* orthorhombic In1 N1 O1 Zn1 in #26: r²SCAN r2SCAN-BTE phonon thermal conductivity at 300 K, maximised over all directions 34.48 W/mK
* tetragonal Al2 Si1 Te1 in #122: r²SCAN r2SCAN-BTE phonon thermal conductivity at 300 K, maximised over all directions 16.08 W/mK